Calculated properties

Crystal; Functional; Remark; p-type Schottky barrier [eV]
Ni gate on a-SiO2; r²SCAN with HSE06 band edges; "a learned potential made the glass; doubtful"; 4.70
crystalline Ru3Zr on amorphous Al2O3 with 7 O/nm² between them; r²SCAN with HSE06 band edges; "a learned potential made the glass; doubtful"; 3.869
crystalline HfWN2 gate on a-Al2O3; r²SCAN with HSE06 band edges; "a learned potential made the glass; doubtful"; 3.777
crystalline NbRu gate on a-Al2O3; r²SCAN with HSE06 band edges; "a learned potential made the glass; doubtful"; 4.073